Computed values

* bare TiSi₂(001) in the C54 phase, dichlorobis(cyclopentadienyl)hafnium adsorbed, surface cell area 1.57 nm²: transition-state theory on rev-vdW-DF2//r2SCAN+rVV10 (remark: not checked against measurements; the adsorbed molecule has a nearly broken bond; the slab has a lower form) Arrhenius desorption activation energy of the intact molecule at 250 °C 2.27 eV, log10(k_des/s⁻¹) for molecular desorption at 150 °C -9.0, log10(k_des/s⁻¹) for molecular desorption at 250 °C -3.8, log10(k_des/s⁻¹) for molecular desorption at 350 °C -0.3, log10(k_des/s⁻¹) for molecular desorption at 450 °C 2.2
* reaction Ti(N(CH3)2)2Cl* → Ti(N(CH3)2)Cl* + N(CH3)2* on Al-terminated γ-TiAl(110): harmonic transition-state theory on rev-vdW-DF2 (remark: this method missed its lab check on barriers) log10(k_f/s⁻¹) at 200 °C 3.8, log10(k_f/s⁻¹) at 300 °C 5.3, log10(k_f/s⁻¹) at 400 °C 6.4, 300 °C reverse rate constant per site at unit coverages, log10(k/s⁻¹) 6.6